Relaxed structures from a DFT study of interstitial O at the threading edge (a-type) dislocation in GaN (P63mc)

They can include metastable forms and reference structures, such as a clean host or a free molecule. Learned potentials proposed many of the starting structures, and made any amorphous part.

The defect in the dipole's cell (Ga340N340O), relaxed in r2SCAN:
681
Lattice="27.1075 0 -0.0001 1.6682 27.6389 -0.0003 0 0 10.3674" pbc="T T T"
Ga 16.178 0.232 -0.001
Ga 19.538 0.187 0.007
Ga 22.927 0.299 0.012
Ga 26.317 0.45 0.008
Ga 2.6 0.608 0.003
Ga 5.984 0.716 -0.001
Ga 17.877 2.915 0
Ga 21.195 2.924 0.003
Ga 24.542 3.03 0.003
Ga 0.807 3.177 0.001
Ga 22.809 5.67 -0.001
Ga 21.153 8.39 0
Ga 24.286 8.469 0.001
Ga 27.378 8.623 0
Ga 19.598 11.156 -0.001
Ga 22.669 11.201 0.004
Ga 25.705 11.36 0.004
Ga 1.592 11.572 0
Ga 21.118 13.932 0.003
Ga 24.125 14.1 0.007
Ga 27.114 14.318 0.007
Ga 2.994 14.536 0.003
Ga 22.546 16.825 0.012
Ga 25.52 17.067 0.02
Ga 1.424 17.261 0.011
Ga 4.485 17.385 0.004
Ga 23.819 19.814 0.034
Ga 26.867 19.979 0.019
Ga 2.872 20.108 0.01
Ga 6.013 20.173 0.001
Ga 24.915 22.615 0.028
Ga 28.211 22.771 0.013
Ga 4.373 22.879 0.004
Ga 19.531 25.066 0.015
Ga 22.985 25.197 0.028
Ga 26.39 25.363 0.016
Ga 2.649 25.513 0.008
Ga 5.989 25.618 0.001
Ga 20.904 19.546 0.06
N 19.999 21.294 0.185
Ga 21.588 22.45 0.164
N 18.017 8.403 1.946
N 21.152 8.393 1.95
N 14.913 8.508 1.944
N 27.387 8.637 1.947
N 11.883 8.71 1.939
N 3.287 8.859 1.932
N 9.046 9.107 1.9
N 6.103 9.227 1.884
N 16.548 11.247 1.934
N 19.6 11.165 1.939
N 22.665 11.209 1.945
N 25.701 11.372 1.947
N 13.55 11.453 1.933
N 1.587 11.594 1.942
N 10.621 11.754 1.923
N 4.528 11.862 1.922
N 7.594 11.928 1.918
N 21.118 13.936 1.934
N 18.088 13.967 1.921
N 24.123 14.101 1.946
N 15.108 14.192 1.924
N 27.103 14.339 1.95
N 12.147 14.458 1.926
N 2.983 14.557 1.939
N 9.121 14.631 1.928
N 6.041 14.661 1.933
N 19.602 16.642 1.903
N 22.571 16.792 1.944
N 16.653 16.909 1.906
N 13.689 17.187 1.919
N 4.484 17.396 1.944
N 7.578 17.424 1.937
N 10.659 17.356 1.93
O 21.035 19.317 1.933
N 18.266 19.557 1.858
N 15.326 19.907 1.901
N 12.268 20.076 1.926
N 6.016 20.174 1.947
N 9.156 20.164 1.939
N 17.419 22.49 1.893
N 14.127 22.716 1.929
N 10.868 22.856 1.943
N 16.183 0.199 1.969
N 19.536 0.16 1.976
N 22.932 0.276 1.974
N 12.769 0.404 1.962
N 26.32 0.419 1.969
N 2.601 0.577 1.967
N 9.357 0.625 1.966
N 5.987 0.695 1.969
N 17.876 2.895 1.964
N 21.192 2.902 1.967
N 14.546 2.985 1.964
N 24.544 3.006 1.965
N 0.81 3.148 1.965
N 11.144 3.19 1.966
N 4.224 3.324 1.968
N 7.685 3.438 1.979
N 19.546 5.62 1.958
N 16.287 5.663 1.958
N 22.809 5.659 1.96
N 12.993 5.794 1.962
N 26.101 5.773 1.96
N 2.322 5.939 1.962
N 9.598 6.061 1.973
N 5.744 6.214 1.969
N 24.288 8.474 1.951
N 25.519 17.086 1.962
N 1.421 17.277 1.951
N 23.838 19.815 1.975
N 26.885 19.987 1.961
N 2.879 20.11 1.954
N 24.97 22.599 1.984
N 28.231 22.758 1.967
N 4.378 22.867 1.959
N 7.624 22.904 1.952
N 19.53 25.017 1.988
N 23.011 25.191 1.991
N 16.048 25.263 1.954
N 26.402 25.337 1.976
N 2.653 25.488 1.967
N 12.645 25.484 1.953
N 5.99 25.598 1.962
N 9.307 25.601 1.958
N 21.736 22.428 2.058
Ga 18.888 21.305 2.43
Ga 19.532 2.013 2.596
Ga 16.198 2.057 2.592
Ga 22.892 2.11 2.598
Ga 12.808 2.249 2.592
Ga 26.262 2.25 2.598
Ga 2.552 2.416 2.597
Ga 9.379 2.481 2.596
Ga 5.97 2.555 2.597
Ga 17.906 4.738 2.592
Ga 21.184 4.744 2.594
Ga 14.612 4.828 2.591
Ga 24.482 4.84 2.595
Ga 0.701 4.979 2.593
Ga 11.246 5.027 2.596
Ga 4.103 5.163 2.595
Ga 7.729 5.296 2.637
Ga 16.429 7.502 2.592
Ga 19.58 7.46 2.593
Ga 22.744 7.497 2.595
Ga 13.318 7.624 2.592
Ga 25.895 7.605 2.596
Ga 1.883 7.754 2.594
Ga 10.288 7.835 2.596
Ga 4.867 7.96 2.59
Ga 18.05 10.235 2.59
Ga 21.144 10.225 2.594
Ga 14.987 10.345 2.588
Ga 24.23 10.308 2.598
Ga 27.272 10.474 2.596
Ga 11.984 10.554 2.586
Ga 3.154 10.69 2.589
Ga 9.063 10.912 2.588
Ga 6.073 11.002 2.586
Ga 19.594 12.984 2.588
Ga 22.663 13.03 2.598
Ga 16.538 13.073 2.581
Ga 25.682 13.205 2.599
Ga 13.548 13.294 2.579
Ga 1.559 13.431 2.595
Ga 10.589 13.573 2.584
Ga 4.537 13.666 2.592
Ga 7.574 13.726 2.588
Ga 21.122 15.734 2.595
Ga 18.057 15.771 2.569
Ga 24.127 15.919 2.603
Ga 15.09 16.028 2.569
Ga 27.087 16.18 2.603
Ga 12.126 16.29 2.577
Ga 2.984 16.379 2.597
Ga 9.102 16.449 2.586
Ga 6.038 16.478 2.591
Ga 19.575 18.399 2.577
Ga 22.567 18.578 2.622
Ga 16.69 18.738 2.554
Ga 25.431 18.931 2.612
Ga 13.743 19.025 2.566
Ga 1.364 19.108 2.603
Ga 4.463 19.223 2.595
Ga 10.688 19.186 2.58
Ga 7.583 19.251 2.587
Ga 23.364 21.629 2.614
Ga 15.689 21.716 2.555
Ga 26.643 21.809 2.602
Ga 2.778 21.939 2.596
Ga 12.454 21.903 2.569
Ga 6.008 22.005 2.589
Ga 9.23 21.995 2.581
Ga 21.355 24.183 2.624
Ga 17.722 24.308 2.571
Ga 24.75 24.422 2.601
Ga 14.289 24.547 2.571
Ga 28.119 24.584 2.599
Ga 4.344 24.701 2.594
Ga 7.645 24.741 2.588
Ga 10.946 24.691 2.58
Ga 19.529 26.905 2.594
Ga 22.933 27.017 2.6
Ga 16.103 27.107 2.586
Ga 26.327 27.166 2.601
Ga 2.608 27.32 2.597
Ga 12.689 27.328 2.585
Ga 5.981 27.441 2.593
Ga 9.324 27.448 2.589
Ga 7.538 8.411 2.717
N 18.891 21.315 4.387
N 16.435 7.5 4.538
N 19.582 7.462 4.541
N 22.741 7.5 4.542
N 13.331 7.614 4.533
N 25.883 7.603 4.539
N 1.856 7.742 4.532
N 10.31 7.812 4.527
N 4.823 7.932 4.516
N 7.522 8.124 4.519
N 18.046 10.227 4.532
N 21.145 10.219 4.536
N 14.978 10.329 4.528
N 24.234 10.298 4.539
N 11.97 10.532 4.526
N 27.274 10.457 4.537
N 3.157 10.672 4.527
N 9.042 10.863 4.51
N 6.081 10.966 4.501
N 19.592 12.976 4.526
N 22.671 13.02 4.535
N 16.524 13.057 4.518
N 25.692 13.189 4.54
N 13.528 13.27 4.52
N 1.571 13.41 4.536
N 10.568 13.545 4.518
N 4.547 13.645 4.523
N 7.568 13.704 4.517
N 21.127 15.728 4.525
N 18.047 15.76 4.499
N 24.13 15.913 4.542
N 15.075 16.005 4.508
N 27.095 16.158 4.546
N 12.111 16.266 4.517
N 2.993 16.362 4.537
N 9.094 16.432 4.523
N 6.039 16.464 4.529
N 19.6 18.406 4.469
N 22.524 18.603 4.533
N 16.691 18.714 4.479
N 13.74 19.005 4.508
N 4.464 19.216 4.542
N 7.583 19.244 4.534
N 10.686 19.174 4.525
N 15.699 21.721 4.518
N 12.459 21.905 4.529
N 6.008 22.011 4.547
N 9.233 21.999 4.539
N 17.718 24.339 4.544
N 14.289 24.57 4.538
N 10.947 24.709 4.544
N 7.647 24.757 4.55
N 19.534 2.039 4.561
N 16.195 2.083 4.558
N 22.891 2.139 4.559
N 12.804 2.28 4.557
N 26.261 2.281 4.558
N 2.551 2.446 4.56
N 9.375 2.506 4.565
N 5.971 2.576 4.567
N 14.615 4.848 4.551
N 17.909 4.754 4.551
N 21.185 4.762 4.552
N 24.478 4.86 4.551
N 0.691 5 4.552
N 11.246 5.054 4.559
N 4.095 5.188 4.559
N 7.711 5.31 4.59
N 25.424 18.906 4.558
N 1.363 19.096 4.55
N 23.371 21.596 4.595
N 26.632 21.806 4.569
N 2.774 21.944 4.556
N 21.314 24.264 4.595
N 24.745 24.448 4.576
N 28.116 24.606 4.564
N 4.345 24.72 4.556
N 19.523 26.938 4.569
N 16.098 27.139 4.554
N 22.929 27.053 4.569
N 26.327 27.198 4.564
N 2.608 27.35 4.56
N 12.684 27.356 4.552
N 5.983 27.466 4.558
N 9.323 27.47 4.555
Ga 18.264 19.629 5.077
Ga 15.332 19.892 5.143
Ga 17.502 22.471 5.089
Ga 16.178 0.23 5.181
Ga 19.537 0.189 5.192
Ga 22.932 0.306 5.196
Ga 12.766 0.435 5.178
Ga 26.318 0.451 5.192
Ga 2.601 0.608 5.187
Ga 9.354 0.648 5.179
Ga 5.985 0.716 5.183
Ga 17.877 2.915 5.184
Ga 21.195 2.925 5.187
Ga 14.544 3.01 5.18
Ga 24.543 3.032 5.187
Ga 0.807 3.177 5.185
Ga 11.142 3.22 5.18
Ga 4.223 3.359 5.181
Ga 7.682 3.45 5.181
Ga 19.549 5.63 5.182
Ga 16.292 5.672 5.179
Ga 22.809 5.67 5.183
Ga 12.998 5.804 5.174
Ga 26.095 5.784 5.18
Ga 2.314 5.95 5.172
Ga 9.594 6.077 5.17
Ga 5.754 6.256 5.165
Ga 18.019 8.398 5.182
Ga 21.153 8.39 5.184
Ga 14.916 8.496 5.181
Ga 24.286 8.468 5.186
Ga 27.379 8.622 5.185
Ga 11.886 8.689 5.18
Ga 3.273 8.837 5.178
Ga 9.005 9.049 5.167
Ga 6.117 9.175 5.156
Ga 16.539 11.233 5.178
Ga 19.597 11.155 5.183
Ga 22.67 11.198 5.189
Ga 13.537 11.431 5.175
Ga 25.708 11.355 5.189
Ga 1.594 11.571 5.184
Ga 10.597 11.723 5.173
Ga 4.541 11.835 5.177
Ga 7.587 11.903 5.174
Ga 21.121 13.923 5.189
Ga 18.075 13.954 5.175
Ga 24.134 14.085 5.197
Ga 15.089 14.171 5.167
Ga 27.117 14.316 5.191
Ga 12.125 14.434 5.171
Ga 2.996 14.536 5.187
Ga 6.043 14.646 5.181
Ga 9.109 14.613 5.176
Ga 19.586 16.63 5.178
Ga 22.577 16.775 5.216
Ga 16.64 16.896 5.152
Ga 25.532 17.064 5.203
Ga 13.676 17.165 5.162
Ga 1.43 17.26 5.196
Ga 10.65 17.341 5.173
Ga 4.489 17.385 5.188
Ga 7.575 17.414 5.18
Ga 23.847 19.796 5.24
Ga 26.879 19.976 5.208
Ga 2.877 20.108 5.194
Ga 12.273 20.067 5.165
Ga 6.017 20.173 5.185
Ga 9.158 20.161 5.176
Ga 24.956 22.621 5.225
Ga 14.139 22.728 5.152
Ga 28.22 22.772 5.199
Ga 4.376 22.88 5.188
Ga 7.625 22.915 5.18
Ga 10.872 22.866 5.17
Ga 19.522 25.063 5.197
Ga 23.012 25.229 5.219
Ga 16.05 25.288 5.17
Ga 26.397 25.367 5.2
Ga 2.651 25.514 5.192
Ga 12.646 25.508 5.172
Ga 5.99 25.619 5.184
Ga 9.307 25.621 5.178
Ga 20.989 19.297 5.329
Ga 21.806 22.541 5.319
N 18.217 19.575 7.021
N 12.77 0.402 7.146
N 9.357 0.625 7.149
N 17.876 2.896 7.148
N 14.545 2.986 7.147
N 24.543 3.006 7.149
N 0.81 3.148 7.148
N 11.145 3.189 7.15
N 19.546 5.621 7.142
N 16.287 5.664 7.142
N 22.809 5.66 7.144
N 12.993 5.795 7.145
N 26.1 5.773 7.144
N 2.322 5.939 7.146
N 18.018 8.404 7.13
N 21.152 8.395 7.133
N 14.914 8.508 7.127
N 24.287 8.477 7.135
N 27.386 8.639 7.132
N 11.883 8.71 7.122
N 3.286 8.859 7.116
N 9.045 9.107 7.083
N 6.103 9.227 7.067
N 16.548 11.249 7.118
N 19.6 11.169 7.123
N 22.664 11.216 7.129
N 25.698 11.378 7.132
N 13.55 11.452 7.116
N 1.587 11.594 7.125
N 10.621 11.753 7.106
N 4.528 11.862 7.106
N 7.594 11.928 7.101
N 21.116 13.949 7.119
N 18.087 13.973 7.106
N 24.116 14.119 7.134
N 15.106 14.19 7.106
N 27.102 14.34 7.133
N 12.146 14.458 7.11
N 2.981 14.557 7.123
N 9.12 14.63 7.112
N 6.04 14.661 7.116
N 19.592 16.662 7.091
N 22.554 16.844 7.142
N 16.645 16.903 7.085
N 25.517 17.087 7.142
N 13.685 17.186 7.104
N 1.419 17.277 7.136
N 4.483 17.396 7.128
N 7.576 17.424 7.121
N 10.656 17.356 7.113
N 20.953 19.577 7.137
N 15.303 19.906 7.082
N 26.88 19.985 7.148
N 2.876 20.11 7.138
N 12.26 20.078 7.107
N 6.014 20.174 7.131
N 9.153 20.165 7.122
N 17.464 22.472 7.087
N 14.128 22.72 7.112
N 4.375 22.866 7.143
N 7.622 22.904 7.135
N 10.867 22.856 7.127
N 16.05 25.256 7.138
N 12.645 25.484 7.136
N 5.989 25.597 7.146
N 9.307 25.601 7.142
N 16.181 0.202 7.151
N 19.536 0.161 7.16
N 22.93 0.274 7.158
N 26.318 0.418 7.153
N 2.6 0.576 7.151
N 5.987 0.695 7.153
N 21.192 2.902 7.15
N 4.224 3.324 7.152
N 7.685 3.438 7.162
N 9.598 6.061 7.157
N 5.743 6.214 7.153
N 23.847 19.819 7.165
N 21.649 22.434 7.168
N 24.939 22.598 7.175
N 28.22 22.755 7.153
N 19.521 25.029 7.169
N 23.003 25.185 7.177
N 26.398 25.335 7.159
N 2.651 25.486 7.151
Ga 19.589 18.448 7.747
Ga 16.665 18.727 7.712
Ga 13.729 19.024 7.749
Ga 18.822 21.238 7.714
Ga 15.682 21.711 7.715
Ga 12.452 21.902 7.75
Ga 19.532 2.014 7.78
Ga 16.197 2.058 7.775
Ga 22.891 2.109 7.783
Ga 12.808 2.249 7.775
Ga 26.262 2.249 7.782
Ga 2.551 2.415 7.781
Ga 9.379 2.481 7.78
Ga 5.97 2.554 7.781
Ga 17.906 4.739 7.776
Ga 21.184 4.745 7.778
Ga 14.612 4.829 7.774
Ga 24.482 4.84 7.779
Ga 0.7 4.979 7.777
Ga 11.246 5.027 7.78
Ga 4.102 5.163 7.779
Ga 7.729 5.295 7.82
Ga 16.429 7.503 7.776
Ga 19.58 7.46 7.777
Ga 22.744 7.498 7.779
Ga 13.318 7.624 7.776
Ga 25.894 7.606 7.78
Ga 1.882 7.755 7.778
Ga 10.287 7.835 7.78
Ga 4.867 7.96 7.774
Ga 18.05 10.237 7.774
Ga 21.144 10.228 7.778
Ga 14.987 10.345 7.771
Ga 24.229 10.312 7.782
Ga 27.269 10.477 7.78
Ga 11.984 10.553 7.769
Ga 3.153 10.691 7.773
Ga 9.063 10.912 7.772
Ga 6.072 11.002 7.769
Ga 19.594 12.99 7.772
Ga 22.659 13.039 7.782
Ga 16.538 13.075 7.764
Ga 25.675 13.215 7.783
Ga 13.547 13.292 7.762
Ga 1.557 13.432 7.778
Ga 10.587 13.572 7.768
Ga 4.536 13.666 7.776
Ga 7.573 13.726 7.772
Ga 18.056 15.781 7.759
Ga 21.115 15.755 7.778
Ga 24.108 15.949 7.792
Ga 15.084 16.023 7.75
Ga 27.082 16.18 7.787
Ga 12.123 16.288 7.761
Ga 2.982 16.379 7.781
Ga 9.1 16.449 7.769
Ga 6.036 16.478 7.775
Ga 22.464 18.681 7.817
Ga 25.419 18.927 7.803
Ga 1.36 19.109 7.788
Ga 4.461 19.224 7.779
Ga 10.683 19.186 7.762
Ga 7.581 19.251 7.771
Ga 23.316 21.615 7.811
Ga 26.626 21.806 7.792
Ga 2.772 21.938 7.781
Ga 6.006 22.005 7.773
Ga 9.229 21.995 7.764
Ga 21.319 24.202 7.809
Ga 17.724 24.306 7.751
Ga 24.746 24.423 7.795
Ga 14.289 24.548 7.755
Ga 28.116 24.583 7.785
Ga 4.342 24.7 7.778
Ga 7.645 24.741 7.771
Ga 10.945 24.691 7.763
Ga 19.524 26.913 7.779
Ga 22.931 27.015 7.792
Ga 16.104 27.105 7.766
Ga 26.326 27.164 7.787
Ga 2.607 27.319 7.782
Ga 12.688 27.328 7.768
Ga 5.981 27.441 7.777
Ga 9.324 27.448 7.772
Ga 7.537 8.411 7.9
N 16.626 18.683 9.646
N 19.534 2.038 9.745
N 16.194 2.085 9.741
N 22.89 2.135 9.743
N 12.803 2.282 9.74
N 26.26 2.28 9.742
N 2.55 2.446 9.744
N 9.375 2.506 9.749
N 14.615 4.848 9.735
N 17.909 4.754 9.735
N 21.185 4.762 9.736
N 24.478 4.859 9.735
N 0.691 5 9.735
N 11.246 5.054 9.743
N 4.095 5.188 9.742
N 16.435 7.5 9.721
N 19.582 7.462 9.724
N 22.741 7.5 9.726
N 13.331 7.614 9.717
N 25.883 7.603 9.723
N 1.855 7.742 9.715
N 10.309 7.811 9.71
N 4.822 7.932 9.7
N 7.522 8.124 9.703
N 18.047 10.227 9.715
N 21.145 10.22 9.72
N 14.978 10.328 9.712
N 24.232 10.3 9.722
N 11.969 10.53 9.71
N 27.271 10.46 9.72
N 3.155 10.673 9.711
N 9.041 10.863 9.693
N 6.08 10.966 9.684
N 19.592 12.977 9.709
N 22.667 13.024 9.719
N 16.524 13.056 9.702
N 25.685 13.197 9.723
N 13.524 13.265 9.703
N 1.567 13.412 9.72
N 10.566 13.544 9.702
N 4.545 13.645 9.707
N 7.566 13.703 9.7
N 21.119 15.735 9.706
N 18.045 15.761 9.688
N 24.108 15.933 9.728
N 15.06 15.992 9.689
N 27.086 16.16 9.73
N 12.104 16.264 9.701
N 2.988 16.363 9.721
N 9.09 16.432 9.707
N 6.036 16.464 9.713
N 19.574 18.42 9.662
N 25.405 18.907 9.747
N 13.718 19.003 9.693
N 1.355 19.097 9.735
N 4.46 19.216 9.726
N 7.579 19.244 9.718
N 10.678 19.173 9.708
N 18.803 21.282 9.665
N 15.685 21.711 9.684
N 2.77 21.945 9.74
N 12.454 21.904 9.712
N 6.006 22.011 9.73
N 9.23 21.999 9.722
N 17.712 24.342 9.724
N 14.288 24.57 9.723
N 28.114 24.606 9.748
N 4.343 24.72 9.74
N 10.946 24.709 9.727
N 7.646 24.757 9.733
N 16.096 27.145 9.735
N 26.325 27.197 9.748
N 2.608 27.35 9.744
N 12.684 27.357 9.736
N 5.983 27.466 9.742
N 9.323 27.471 9.739
N 5.971 2.577 9.751
N 7.711 5.31 9.774
N 22.448 18.657 9.752
N 23.331 21.616 9.778
N 26.62 21.809 9.754
N 21.297 24.26 9.777
N 24.739 24.451 9.762
N 19.517 26.943 9.754
N 22.926 27.043 9.756
Ga 5.754 6.256 10.348
Ga 6.117 9.175 10.34
Ga 19.589 16.654 10.35
Ga 16.622 16.869 10.34
Ga 13.668 17.162 10.346
Ga 18.177 19.504 10.314
Ga 15.303 19.888 10.331
Ga 17.386 22.52 10.321
Ga 14.125 22.73 10.338
Ga 12.764 0.438 10.362
Ga 9.354 0.648 10.363
Ga 14.543 3.012 10.364
Ga 11.141 3.221 10.363
Ga 4.222 3.359 10.365
Ga 7.682 3.45 10.365
Ga 19.549 5.63 10.366
Ga 16.292 5.672 10.363
Ga 12.998 5.804 10.358
Ga 26.094 5.784 10.364
Ga 2.314 5.95 10.355
Ga 9.593 6.077 10.354
Ga 18.019 8.398 10.365
Ga 14.916 8.495 10.364
Ga 11.885 8.688 10.364
Ga 3.272 8.837 10.362
Ga 9.004 9.049 10.351
Ga 16.538 11.232 10.362
Ga 13.535 11.428 10.359
Ga 10.595 11.722 10.357
Ga 4.54 11.835 10.361
Ga 7.586 11.903 10.358
Ga 18.076 13.955 10.357
Ga 15.084 14.163 10.352
Ga 12.123 14.432 10.354
Ga 6.041 14.646 10.364
Ga 9.107 14.612 10.36
Ga 10.646 17.341 10.357
Ga 7.573 17.414 10.364
Ga 12.26 20.068 10.351
Ga 9.153 20.162 10.361
Ga 7.623 22.915 10.364
Ga 10.868 22.867 10.354
Ga 16.043 25.302 10.356
Ga 12.643 25.509 10.356
Ga 9.306 25.621 10.362
